formula  space group  system  theory  remark  result
C4 Ta7 W1  Pm, #6  vanadium substituting for tantalum (site 5 of 7), 1 in 14  DFT (r2SCAN)  -  cell parameter a 5.351 Å; unit-cell edge length b 3.092 Å; lattice parameter c 9.761 Å; mean distance between the dopant and its 3 nearest neighbours 2.090 Å; ΔV/V (per-atom volumes) -1.180 %
CuTa2O6  P-1  -  PBEsol+DMFT  not the ground state  largest persistent d-electron local moment in the paramagnet 0.877 μB; largest equal-time local magnetic moment of any d shell 0.953 μB
Ba3ScHf2O9  P-3m1  neutral Ba vacancy (site 1 of 2), 30-atom cell, from the pure elements  DFT (r2SCAN)  -  formation energy E_f 10.18 eV
C2 Pt1 Ti3  P6_3/mmc, #194  point defect v_Ti⁰ (3-fold site), 48-atom cell, from the pure elements  PET-MAD-S 1.6 (machine-learned potential)  -  formation energy E_f 4.78 eV